First-principles data

compound; symmetry; system; functional; ionization potential [eV]
monoclinic As2Se3 (arsenic(III) selenide); C2/m; ultrathin sheet, thickness 1 layer; rev-vdW-DF2; 5.36